Calculated properties

Calculations on K3BaYZrSb4 [P1] with HSE06 hybrid DFT yield a calculated smallest direct gap of 1.15 eV and a calculated SOC-corrected band gap of 1.11 eV.

Calculations on K2Sn2O3 [R32, rhombohedral] with HSE06 hybrid DFT yield a calculated smallest direct gap of 1.68 eV.

With HSE06 hybrid DFT, we obtain for ScSiSe3 [P-31m] a calculated smallest direct gap of 1.93 eV.

Calculations on Be2Sn2As3P [C2] with HSE06 hybrid DFT yield a calculated smallest direct gap of 1.54 eV.